DFT results

clean GaAs(110) slab, surface As atom (bonded to 3 Ga, and to Ru of the adsorbate; 0.1 Å below the adsorbate-free surface's top heavy atom) beside intact adsorbed RuO4, areal coverage of 0.74 per square nanometer
functional: r²SCAN ΔSCF on r²SCAN+rVV10 geometries
remark: its lab check passed, but had no case like this; partly dissociated, with a bond stretched by over 18%; a bond of the surface opens
ΔE_B(As 3d5/2) relative to the substrate line: 0.48 eV
initial-state contribution to the As 3d5/2 core-level shift relative to the substrate peak: 0.57 eV
final-state (screening) contribution to the As 3d5/2 binding energy shift from the substrate line: -0.09 eV